optB88-vdW gives Ge1 Mo1 Si1 [Cmmm] (under uniaxial strain of -2.4% in the [001] direction) a density of states within about 0.2 eV of the Fermi level of 0.166 states/eV per atom. MACE-MPA-0 (machine-learned potential) predicts that Al1 As1 Ga1 N1 [P3m1] has a volume of 16.2 Å³ per atom.